Simulation summary

Compound & Symmetry & Method & Bulk modulus B [GPa] \\
\hline
Ti5Li11O16 & P-1, no. 2 & DFT (r2SCAN) & 111 \\